FePdS2 (P-6m2, No. 187), keeping the VPdS2 lattice; r²SCAN; isotropic aggregate V_P 5.031 km/s; S-wave velocity of the polycrystalline material 2.718 km/s; Debye temperature derived from elastic moduli 358.9 K
CdI2, sheet; HSE06; calculated band gap E_g 3.5 eV
La2STeH2 (P-3m1, No. 164); HSE06; lattice parameter a 4.133 Å; c lattice constant 8.174 Å; ρ 6.035 g/cm3; nearest-neighbor distance averaged over all atoms 2.635 Å; shortest S–neighbor distance in the first coordination shell 3.021 Å; longest S–neighbour distance in the first coordination sphere 3.047 Å
Ni3Ag2In (C2, No. 5), P = 5 GPa; r²SCAN; lattice parameter a 8.317 Å; lattice parameter b 4.510 Å; c lattice constant 5.187 Å; ρ 10.16 g/cm3; nearest-neighbor distance averaged over all atoms 2.577 Å; shortest Ni–neighbor distance in the first coordination shell 2.534 Å
IrRh2Pt12 (I4/m, No. 87), P = 5 GPa; r²SCAN; ΔV/V -1.702 %
Ti2TaMoGe2 (Pmc21, No. 26), keeping the Hf2TaMoGe2 lattice; r²SCAN; density of electronic states g(E) within roughly 0.4 eV on either side of the Fermi level 0.402 states/eV per atom
FeCo2Ni (I-4m2, No. 119); PBEsol+DMFT; largest local d moment surviving at long times in the paramagnet 1.947 μB; max. instantaneous d moment 2.436 μB
V2CoNiSi2 (P-4m2), -1% biaxial strain in the (001) plane; GGA-PBEsol; lattice parameter a 3.779 Å; c lattice constant 5.450 Å; ρ 5.882 g/cm3; nearest-neighbor distance averaged over all atoms 2.312 Å; shortest Co–neighbor distance in the first coordination shell 2.302 Å; longest Co–neighbour distance in the first coordination sphere 2.337 Å
Sr2Cu2Al (R-3m, No. 166), under biaxial strain of -1.2% in the (0001) plane; PET-OMat-S (machine-learned potential); mean atomic volume 29 Å3/atom
Pb5HgS6 (C2/m, No. 12), under biaxial strain of -1.6% in the (001) plane; GGA-PBEsol; mean atomic volume 24 Å3/atom
NiAg4 (Immm, No. 71); HSE12; calculated band gap E_g 0.0 eV
Ta5Mn4Ir (P4/mmm), +1.2% uniaxial strain along [110]; r²SCAN; mean lateral strain ε_lat -0.416 %